Simulation summary

In3Pt2 (P-3m1, trigonal) by phonons alone in r²SCAN, at 300 K -> r2SCAN electron mean free path at 300 K 21.0 nm
CuMg2GaSe4 (I-42m) by r²SCAN -> K_0 58 GPa
LuPdSn (P-62m, hexagonal) by GGA-PBEsol -> K_0 109 GPa
Ta2N (P-3m1) by r²SCAN -> ΔH_f -0.91 eV per atom; vs measured: Ta2N (hexagonal close-packed, P63/mmc): formation enthalpy = -64 kcal/mol (298 K)
NaTl3 (I4/mmm, tetragonal) by Eliashberg theory (on r²SCAN's linear response, with PBEsol's spin-orbit correction) -> coherence length ξ of the defect-free superconductor from r2SCAN, with any correction for spin-orbit interaction 80 nm, λ × mean-squared phonon energy 35.6 meV², ω_log (r2SCAN, with any SOC correction) 3.7 meV
Bi2In2Sn (C2/m, monoclinic) by r²SCAN+rVV10 -> ΔH_f 0.09 eV per atom
GeNiTb (Pnma, orthorhombic) by phonons alone in r²SCAN, at 300 K -> r2SCAN electron mean free path at 300 K 4.1 nm
Co8Fe4GaSi3 (11-23) (R-3m, rhombohedral) by r²SCAN -> γ_surf 2.52 J/m2
BaO7Si2Zn2 (Cmcm, orthorhombic) by HSE -> calculated smallest direct band-gap energy E_g,dir 5.43 eV
Mg2PdSn (F-43m) by r²SCAN -> ΔH_f -0.32 eV per atom
Y4ZnS2 (Cmcm) by r²SCAN -> lowest principal value of ρ_e-ph at 300 K from the r2SCAN functional 61.43 μΩ-cm, resistivity anisotropy ρ_max/ρ_min (r2SCAN) 2.80, Ziman resistivity ρ_e-ph at T = 77 K (r²SCAN) 17.75 μΩ-cm, phonon-limited (1/ρ)(dρ/dT) at T = 300 K from r2SCAN 0.356 % per K, electron transport lifetime τ_tr at 300 K (Drude model, r2SCAN) 8.0 fs, r2SCAN plasma frequency 2.48 eV
NbNi2Pb2Sc (R3m, rhombohedral) by r²SCAN's bands fitted to HSE06's (with spin-orbit coupling) -> HSE06+SOC band gap of the bands used 0.47 eV
Na3BaGe3 (P63/m) by r²SCAN -> cell volume per atom 30.0 Å³/atom
BiMg2N (R-3m, rhombohedral) by HSE -> calculated energy band gap 0.00 eV
CuLa4 (210) (I4/m, tetragonal) by r²SCAN -> γ_surf 0.75 J/m2
RhAs (Pnma) by GGA-PBEsol -> K_0 182 GPa
NdBi2O4Cl (P4/mmm) by HSE -> maximum directional lattice thermal conductivity κ_lat at T = 300 K (BTE with HSE06 force constants) 6.54 W m-1 K-1
MgCd4O5 (P-6m2) by r²SCAN -> cell volume per atom 14.6 Å³/atom
tetragonal perovskite O3PbV by HSE06, on the structure from r²SCAN, of the electrons alone, at long wavelengths -> birefringence δ 0.028, refractive index (RI) 2.265
In2AlP3 (I-4m2) by a calculation of effective masses (r²SCAN on HSE06's structure, without spin-orbit coupling) -> splitting between the spin-up and spin-down conduction band minima 0.00 eV, interband spacing to the next-higher band at the electron band edge 0.43 eV, minimum energy spacing between the highest and second-highest valence bands near the band edge 0.00 eV, m_h* along the lightest direction 0.42 mₑ, highest hole effective mass in any crystal direction 0.56 mₑ, energy separation between the VBM and the opposite-spin valence band edge 0.00 eV
Ag2S2SiTe (Cmc2_1, orthorhombic) by HSE06+D3 -> net magnetic moment μ 0.00 μB/atom
AlCOSc (R-3m, rhombohedral) by r²SCAN -> ΔH_f -1.92 eV per atom
LiMgP (P-43m) by HSE -> calculated smallest direct band-gap energy E_g,dir 2.28 eV
Mg6Cu16Si7 (Fm-3m), (111) surface by r²SCAN -> γ_surf 1.20 J/m2